Crystal; Symmetry; Functional; Compression modulus [GPa]
CdSe2; Pnnm; r2SCAN+rVV10; 59